Q: What does r²SCAN+rVV10 give for a single Co adatom on Pt(111) under 3% of biaxial compression?
A: The shortest adatom–Pt bond length at the saddle point of the hop with the lowest activation energy is 2.38 Å, the adatom height at the transition state of the easiest hop, relative to the clean surface's outermost atom is 1.88 Å, the q_Bader at the saddle point of the easiest hop is 0.67 e and the absolute Hirshfeld spin moment of the adatom at the saddle point of the easiest hop is 2.45 Bohr magnetons.